First-principles data

* Σ5(310) grain boundary in Cu with C in hole 1 and C in hole 3 and O for its roomy atom, in a 2-fold cell: PET-MAD (a learned potential) grain boundary segregation energy per defect -0.295 eV, interfacial energy of the grain boundary 0.598 J/m², excess volume 0.862 Å
* Σ3(111) rhodium grain boundary with phosphorus segregated to interstitial site 1: PET-MAD (a learned potential) grain boundary segregation energy per defect -0.35 eV, interfacial energy of the grain boundary -0.848 J/m², excess volume 1.57 Å
* P substituting for Ge in plane 2 (site 3, 1 Ge and 3 Si neighbors) at the a-Ti0.33(Si,Ge)0.67/Si0.5Ge0.5 interface, sample 3: a tunnelling model on r2SCAN (VASP, relaxed) log10 of the specific contact resistance in Ω cm² -9.50
* C_Si at the a-Ti0.50Si0.50/Si contact (sample 1, plane 1, site 3, neighbours: 3 Ti, 3 Si): PET-MAD (a learned potential, unrelaxed) segregation energy relative to the bulk 0.198 eV
* adsorbed oxygen on the (111) face of platinum held at a strain of +2% and exposed to 10 L of O2 at T = 450 K: PET-MAD (a learned potential) differential adsorption energy of atomic oxygen at the coverage reached -1.22 eV, average E_ads of O -1.83 eV
* oxygen on a monolayer of Pt on Mo(110): PET-MAD (a learned potential) oxygen adsorption energy (θ = 1/4 ML) -1.45 eV, ΔE_ads(O, 1/4 → 1/2 ML) -0.876 eV, oxygen adsorption energy for the coverage step from 1/2 to 1 ML -0.187 eV, surface-normal vibrational wavenumber of O at 1/4 ML 399 cm^-1
* Mo Σ17(530) GB with interstitial O at site 2: r²SCAN grain boundary segregation energy per defect -2.39 eV, interfacial energy of the grain boundary 0.746 J/m², excess volume 0.466 Å, resistance-area product 1.071 fΩ m²
* CF2 leaving F(HO)(H3C)Si-CF3: CCSD(T) at the basis limit activation barrier 1.344 eV, energy change of the reaction 0.458 eV
* oxygen on a monolayer of Al on Cd(0001): r2SCAN (our DFT code) oxygen adsorption energy (θ = 1/4 ML) -4.43 eV, surface-normal vibrational wavenumber of O at 1/4 ML 336 cm^-1
* Sb substituting for Ge in the amorphous Ti0.62(Si,Ge)0.38 contact film on Si0.5Ge0.5 (site 5, 7 Ti neighbors, sample 2): PET-MAD (a learned potential, unrelaxed) segregation energy relative to the bulk -1.37 eV
* iodine migration via Si³⁺–Si³⁺–O in a-SiO2 with an O vacancy (entry 3, d(Si–Si) = 2.32 Å, ∠Si–O–Si = 119°): r2SCAN (CP2K, relaxed) formation energy with the atom's chemical potential taken in crystalline Si -1.86 eV, energy barrier for the hop 2.96 eV
* As-doped a-Ti0.50Si0.50/Si contact (sample 17, dopant on Si site 1 in plane 2, with 4 Si neighbors): a tunnelling model on HSE06+SOC log10 of the specific contact resistance in Ω cm² -9.16